crystal; symmetry; case; theory; remark; result
monoclinic U2SbAsSe2; P21/m, monoclinic; (010)-oriented surface, 4.0 Å film; DFT (PBEsol); -; magnetic moment 0.8 μ_B/atom
chalcopyrite ZnSnP2; -; Re-on-Zn substitution, 1 in 8; DFT (r2SCAN); doubtful: the moment doesn't fit the electron count, so bands are partly filled on this k-mesh; "net spin magnetisation per cell 0.852 Bohr magnetons; highest spin moment of any atom 0.201 Bohr magnetons"